Computed values

La3N4H3 [P2/m]
functional: r2SCAN
calculated minimum direct band gap: 1.23 eV

galena (lead sulfide) [Fm-3m]
functional: HSE06
calculated minimum direct band gap: 0.81 eV
expt.: smallest direct gap = 0.41 eV (rocksalt, 300 K, direct)

SrCaBN2Cl [R3m]
functional: HSE06
calculated minimum direct band gap: 4.30 eV

MgPt3O6 [Cmmm]
functional: HSE06
calculated minimum direct band gap: 1.37 eV

orthorhombic SiS2 [Ibam]
functional: HSE06
calculated minimum direct band gap: 4.21 eV

CsGaSe2-mC64 [C2/c]
functional: HSE06
calculated minimum direct band gap: 2.86 eV
calculated band gap including spin-orbit coupling: 2.77 eV
crystal density: 4.57 g/cm3
decomposition energy (negative if stable): -46 meV per atom

Mg3HgAl4Se10 [C2]
functional: HSE06
calculated minimum direct band gap: 2.87 eV
calculated band gap including spin-orbit coupling: 2.79 eV

Na3CuTe2 [I4132]
functional: HSE06
calculated minimum direct band gap: 3.03 eV

two-layer pseudowollastonite (calcium metasilicate) [C2/c]
functional: HSE06
calculated minimum direct band gap: 6.58 eV

SrB2S4 [P21/c]
functional: HSE06
calculated minimum direct band gap: 3.82 eV
calculated band gap including spin-orbit coupling: 3.82 eV

Lu5CdSc5SiO18 [P1]
functional: r2SCAN0
calculated minimum direct band gap: 5.66 eV
crystal density: 6.81 g/cm3
decomposition energy (negative if stable): 73 meV per atom

Cs3Cu3Mg2ZnTe6 [Imm2]
functional: HSE06
calculated minimum direct band gap: 2.18 eV
calculated band gap including spin-orbit coupling: 1.96 eV